Simulation summary

atomic N adsorbed on clean W(110), surface coverage 0.88 /nm²
functional: RPBE
shortest interfacial N-W bond, adsorbate N to substrate W: 1.97 Å